First-principles data

With DFT-PBE, we obtain for the (11-20) surface of SiTiN2 (R-3m) (8.3 Å film) an electronic density of states near the Fermi level (within about 0.2 eV) of 0.392 states/eV per atom. Calculations on C54-Si2Ti (0 1 0) (8.3 Å film) with DFT-PBE yield an electronic density of states near the Fermi level (within about 0.2 eV) of 0.541 states/eV per atom. With PBE+D3(BJ), we obtain for a 2D sheet of SeTeZr (P-3m1) (3 layers) an electronic density of states near the Fermi level (within about 0.2 eV) of 0.251 states/eV per atom. With DFT (LDA), we obtain for MoRu (11-20) (P-6m2) (5.5 Å film) an electronic density of states near the Fermi level (within about 0.2 eV) of 1.149 states/eV per atom. Calculations on CaCo4Si4Zr (0 1 0) (C2/m) (3.8 Å film) with PW91 yield an electronic density of states near the Fermi level (within about 0.2 eV) of 1.075 states/eV per atom. With DFT-PBE, we obtain for MoPt2-type Pt2V (1 1 0) (Immm) (8.9 Å film) an electronic density of states near the Fermi level (within about 0.2 eV) of 1.203 states/eV per atom. With DFT-PBEsol, we obtain for a (110) surface slab of Co (about 9 Å thick, with Fe for the outermost Co) an electronic density of states near the Fermi level (within about 0.2 eV) of 1.075 states/eV per atom, a spin polarisation of the electronic states near the Fermi level of -70.32 % and a maximum local spin moment of 2.853 μB. With vdW-DF2, we obtain for the (100) surface of Cu3Se2 (P-421m) (9.4 Å film) an electronic density of states near the Fermi level (within about 0.2 eV) of 0.681 states/eV per atom. Calculations on the (010) surface of Fe3CoPdNi (Amm2) (7.4 Å film) with DFT-PBE yield an electronic density of states near the Fermi level (within about 0.2 eV) of 1.064 states/eV per atom, a spin polarisation of the electronic states near the Fermi level of -69.95 % and a maximum local spin moment of 2.987 μB. With optB86b-vdW, we obtain for β-Sn (1 0 0) (I41/amd) (17.5 Å film) an electronic density of states near the Fermi level (within about 0.2 eV) of 0.529 states/eV per atom. With DFT-PBE, we obtain for CrNbS4 (Cm) an electronic density of states near the Fermi level (within about 0.2 eV) of 0.428 states/eV per atom, a spin polarisation of the electronic states near the Fermi level of -48.40 % and a maximum local spin moment of 0.683 μB. With DFT-PBEsol, we obtain for WC-type CMo (11-20) (4.3 Å film) an electronic density of states near the Fermi level (within about 0.2 eV) of 0.663 states/eV per atom. Calculations on AgInSn (11-20) (P3m1) (8.7 Å film) with DFT (LDA) yield an electronic density of states near the Fermi level (within about 0.2 eV) of 0.366 states/eV per atom. With DFT-r2SCAN, we obtain for the (110) surface of Ru2Pt (C2/m) (7.8 Å film) an electronic density of states near the Fermi level (within about 0.2 eV) of 1.370 states/eV per atom. Calculations on a 2D sheet of 1T'-MoTe2 (1 layer) with PBE+rVV10L yield an electronic density of states near the Fermi level (within about 0.2 eV) of 0.260 states/eV per atom. Calculations on tetragonal Si2W (1 1 0) (I4/mmm) (11.3 Å film) with r2SCAN+SOC yield an electronic density of states near the Fermi level (within about 0.2 eV) of 0.383 states/eV per atom. Calculations on a 2D sheet of NbS4Sc (P2/m) (3 layers) with PBE+D3(BJ) yield an electronic density of states near the Fermi level (within about 0.2 eV) of 0.119 states/eV per atom. When CrSb (P63/mmc) is measured, the ordered moment is 2.7 μB (B8_1 (NiAs type), for Cr, given as 2S, below Neel point, neutron diffraction). Calculations on NiAs-type CrSb (P63/mmc) with DFT-PBE yield an electronic density of states near the Fermi level (within about 0.2 eV) of 0.553 states/eV per atom, an average Fermi velocity of 4.672 10⁵ m/s, a spin polarisation of the electronic states near the Fermi level of 33.98 % and a maximum local spin moment of 2.856 μB. Calculations on the (110) surface of ZrTiGe2Si2 (F222) (11.0 Å film) with DFT-PBE yield an electronic density of states near the Fermi level (within about 0.2 eV) of 0.495 states/eV per atom. Calculations on Ga2Y (11-20) (P6/mmm) (8.5 Å film) with DFT-PBE yield an electronic density of states near the Fermi level (within about 0.2 eV) of 0.771 states/eV per atom. With RPBE, we obtain for Co3Mn (Pm-3m) (remark: doubtful) an electronic density of states near the Fermi level (within about 0.2 eV) of 1.971 states/eV per atom and an average Fermi velocity of 2.140 10⁵ m/s. With DFT-r2SCAN, we obtain for CCrNb (1 0 0) (P4/nmm) (7.7 Å film) an electronic density of states near the Fermi level (within about 0.2 eV) of 0.730 states/eV per atom. With LDA (VWN), we obtain for B4Mo (Immm) an electronic density of states near the Fermi level (within about 0.2 eV) of 0.083 states/eV per atom. With DFT-PBE, we obtain for GeNi2Si (1 1 0) (Pmm2) (9.1 Å film) an electronic density of states near the Fermi level (within about 0.2 eV) of 0.288 states/eV per atom.